{"formula": "wurtzite ZnO", "sg": "P63mc", "case": "P substituting for Zn, 1 in 24", "xc": "r2SCAN+rVV10", "energy of substitution [eV]": 2.64}
{"formula": "CaMgCo3O8", "sg": "Cm", "xc": "r2SCAN", "atomic volume [Å^3/atom]": 10.4}
{"formula": "Sr2Au6AgZn", "sg": "C2/m", "case": "neutral Au vacancy (site 2 of 2), 30-atom cell, from the pure elements", "xc": "HSE06", "remark": "doubtful: it includes the strain energy of another functional's geometry", "defect formation enthalpy ΔH_f [eV]": 0.87}
{"formula": "Rh3P2", "sg": "C222", "xc": "HLE17", "average DOS within approximately ±0.4 eV of the Fermi level [states/eV per atom]": 0.493}
{"formula": "RbAuI4O12", "sg": "C2", "case": "neutral I monovacancy (site 2 of 2), 36-atom cell", "xc": "r2SCAN", "net spin magnetisation per cell [μ_B]": 1}
{"formula": "Sr2TaO4", "sg": "I4/mmm", "case": "neutral O monovacancy (next to 1 Ta), 35-atom cell, from the pure elements", "xc": "PBEsol", "defect formation enthalpy ΔH_f [eV]": 5.67}
{"formula": "MgCd2SSe2(100) slab", "sg": "Cmc2_1", "case": "6.3 Å film", "xc": "HSE03", "calculated E_g (direct) [eV]": 2.989}
{"formula": "CaNiSiGe2", "sg": "I4mm", "xc": "HSE06", "average DOS within approximately ±0.2 eV of the Fermi level [states/eV per atom]": 0.264}
{"formula": "Sc3RhPt3", "sg": "R-3", "case": "Pd substituting for Rh (14-fold site), 1 in 4", "xc": "HSE12s", "average DOS within approximately ±0.4 eV of the Fermi level [states/eV per atom]": 0.384}
{"formula": "YPt2Al(10-10) slab", "sg": "P6_3/mmc", "case": "3.7 Å film", "xc": "PBEsol", "average DOS within approximately ±0.2 eV of the Fermi level [states/eV per atom]": 0.552}
{"formula": "Lu3Sb3TeO12", "sg": "P1", "xc": "HSE06+D3", "crystal density [g/cc]": 7.827, "average nearest-neighbor distance [angstrom]": 2.004, "lattice parameter a [angstrom]": 6.376, "cell length b [angstrom]": 6.508, "unit-cell edge length c [angstrom]": 6.585, "average distance d_avg from Sb to the 3 nearest atoms [angstrom]": 2.058}
{"formula": "V3W2Mo3(010) slab", "sg": "Immm", "case": "6.5 Å film", "xc": "HSE06", "average DOS within approximately ±0.2 eV of the Fermi level [states/eV per atom]": 0.791}
{"formula": "ZrNi5Si", "sg": "P4/mmm", "case": "substitutional Fe on the Ni site (12-fold site), 1 in 20", "xc": "HSE06", "average DOS within approximately ±0.4 eV of the Fermi level [states/eV per atom]": 0.141}
{"formula": "infinite-layer CaCuO2", "case": "substitutional Nb on the Ca site, 1 in 8", "xc": "r2SCAN", "unit-cell edge length c [angstrom]": 3.173, "mean dopant-site bond length (CN = 8) [angstrom]": 2.205, "lattice volume change on a per-atom basis [%]": 1.477}
{"formula": "Na3TaS4", "sg": "I-42m", "case": "Nb substituting for Ta, 1 in 5", "xc": "HSE06", "energy of substitution [eV]": 0.28}
{"formula": "Fe2ZrO5", "sg": "Cmcm", "case": "neutral O monovacancy (next to 2 Fe and 2 Zr), 48-atom cell", "xc": "PBEsol", "remark": "doubtful: the moment doesn't fit the electron count, so bands are partly filled on this k-mesh", "net spin magnetisation per cell [μ_B]": 0.913, "maximum local spin moment [μ_B]": 3.676}
{"formula": "CaHfSiO5", "sg": "C2/c", "case": "substitutional Bi on the Si site, 1 in 4", "xc": "r2SCAN", "net spin magnetisation per cell [μ_B]": 1, "maximum local spin moment [μ_B]": 0.264}
{"formula": "Co6HfZr2Si6", "sg": "I4/mmm", "xc": "SevenNet-l3i5 (machine-learned potential)", "bulk modulus [GPa]": 188}
{"formula": "lanthanum yttriate", "sg": "P-6m2", "case": "neutral Y monovacancy, 30-atom cell", "xc": "PBEsol", "net spin magnetisation per cell [μ_B]": 2.997, "maximum local spin moment [μ_B]": 0.222}
{"formula": "Nb5WMn4(110) slab", "sg": "P4/mmm", "case": "6.5 Å film", "xc": "HSE06", "average DOS within approximately ±0.2 eV of the Fermi level [states/eV per atom]": 0.466, "DOS spin polarization near E_F [%]": -20.91, "maximum local spin moment [μ_B]": 3.772}
{"formula": "CsRbTlBi", "sg": "Imm2", "xc": "PBEsol", "softest optical mode frequency at q = 0 (negative if unstable) [cm⁻¹]": 30.84}
{"formula": "TaVW4", "sg": "P4/mmm", "case": "neutral Ta-on-vanadium antisite defect, 24-atom cell, from the pure elements", "xc": "PET-MAD-S 1.6 (machine-learned potential)", "defect formation enthalpy ΔH_f [eV]": 0.25}
{"formula": "AgCuAl4(11-20) slab", "sg": "P3m1", "case": "7.1 Å film", "xc": "HSE06", "remark": "doubtful", "average DOS within approximately ±0.2 eV of the Fermi level [states/eV per atom]": 0.283}
{"formula": "Sb6S4Se2Te3", "sg": "Cm", "xc": "HSE06+D3(BJ)", "calculated band gap E_g [eV]": 0.64}
{"formula": "Cd2ZnS2Se", "sg": "R3", "case": "neutral S monovacancy (next to 2 Cd and 2 Zn), 48-atom cell", "xc": "HSE06", "calculated largest spacing between adjacent energy levels near the Fermi level [eV]": 1.958, "calculated highest occupied to lowest unoccupied eigenvalue gap [eV]": 1.958}
{"formula": "Cr2Al(10-10) slab", "sg": "P-3m1", "case": "7.0 Å film", "xc": "PBEsol", "work function φ [eV]": 4.01}
{"formula": "Os2B3(10-10) slab", "sg": "P6_3/mmc", "case": "10.1 Å film", "xc": "r2SCAN", "average nearest-neighbor distance [angstrom]": 2.025, "slab thickness d between the centres of the outermost atoms [angstrom]": 8.307, "shortest interatomic distance [angstrom]": 1.769}
{"formula": "W5As4(110) slab", "sg": "I4/m", "case": "13.6 Å film", "xc": "optPBE-vdW", "average DOS within approximately ±0.2 eV of the Fermi level [states/eV per atom]": 0.586}
{"formula": "Ba2MgAs2", "sg": "Cmc2_1", "xc": "r2SCAN+SOC", "average electron effective mass [m_e]": 0.43}
{"formula": "LiNbO3-type LiUO3", "xc": "PBEsol", "maximum local spin moment [μ_B]": 0.846}
{"formula": "3R-Lu2CCl2", "case": "2D form, 2 layers", "xc": "TM", "average electron effective mass [m_e]": 0.31}
{"formula": "Hf2Ti4In3", "sg": "C2/m", "case": "neutral Hf-on-Ti antisite defect (next to 1 Hf, 6 In and 5 Ti), 27-atom cell", "xc": "HSE06", "average DOS within approximately ±0.4 eV of the Fermi level [states/eV per atom]": 0.543}